1. amorphous InGaZnO4 with a low mass density of 4.75 g cm⁻³, O atom (bonded to 2 In, 1 Ga and 1 Zn; 3.43 Å from the defect) at an O vacancy holding one H (charge -1; as H on metal; the missing O was bonded to 3 In; nearest metals In at 1.6 Å, In at 1.9 Å, In at 2.1 Å, Zn at 3.0 Å and Zn at 3.3 Å): DFT (r2SCAN) (remark: such values missed their lab check; a learned potential made the glass; it may ionize in a larger cell; metals trap two of the electrons, and in HSE06 such forms are almost never as stable as charge +1) ¹⁷O quadrupolar coupling constant C_Q -2.49 MHz, asymmetry parameter η of the electric field gradient tensor 0.38